rev-vdW-DF2 gives LiIrS2 (space group P-3m1) a Debye temperature from elastic wave velocities of 337.4 K.